trigonal RbErCdCl₆ [No. 149] was studied in r2SCAN+rVV10 (remark: 4f moments left out), where its magnetic moment equals 0.0 μB per atom.
Within r2SCAN, trigonal LiTi₃S₄ [No. 164] is found to have a magnetic moment of 0.0 μB per atom.
tetragonal WOs₂Al₃Ge₂ [No. 123] was studied in r2SCAN, where its magnetic moment equals 0.0 μB per atom.
monoclinic Y₆Zr₃W₃N₁₆ [No. 6] was studied in r2SCAN, where its magnetic moment equals 0.0 μB per atom.
triclinic Sn₄Si₂TeSeS₆ [No. 1] was studied in r2SCAN+rVV10, where its magnetic moment equals 0.0 μB per atom.
orthorhombic Ga₂SbAs [No. 33] was studied in r2SCAN+rVV10, where its magnetic moment equals 0.0 μB per atom.
Within r2SCAN, Mn₂SiS₄ olivine is found to have a magnetic moment of 0.0 μB per atom.
Na9Cu7O8 [Amm2] was studied in r2SCAN+U, where its magnetic moment equals 0.0 μB per atom.